Simulation summary

LDA run on cubic Al8Co7Ti in Fd-3m, far pair finished: density of states within about 0.4 eV of the Fermi level = 0.682 states/eV per atom, spin polarisation near the Fermi level = 15.93 %, net spin moment of the cell = 3.774 μB, largest spin moment on one atom = 0.732 μB
LDA run on cubic Cu3O12Ti4 in Im-3, hafnium dopant on a titanium site (HfTi), 1 in 8 finished: density of states within about 0.4 eV of the Fermi level = 0.300 states/eV per atom
HSE12s run on SrZn2In in R3m, neutral Zn vacancy (6-fold site), 32-atom cell finished: density of states within about 0.4 eV of the Fermi level = 0.436 states/eV per atom
TM run on Mg2In3 in R-3m, neutral In vacancy (next to 9 In and 3 Mg), 35-atom cell finished: density of states within about 0.4 eV of the Fermi level = 0.369 states/eV per atom